Calculated properties

RuPdGa2 (P4/mmm) | PBEsol | elastic stiffness c13: 141.2 GPa | elastic stiffness c33: 283.1 GPa | elastic stiffness c44: 66.29 GPa | Poisson's ratio (Voigt–Reuss–Hill average): 0.337 | vL (polycrystal): 5.228 km/s | speed of sound (shear waves, polycrystal): 2.592 km/s
RbLiH2Br3Cl (P1) | PET-MAD-S 1.6 (machine-learned potential) | speed of sound (shear waves, polycrystal): 1.420 km/s | θD^el: 158.2 K